gaseous P4, name: tetraphosphorus | ωB97X-D3(BJ) | Hirshfeld charge q(P) per atom: 0.00 e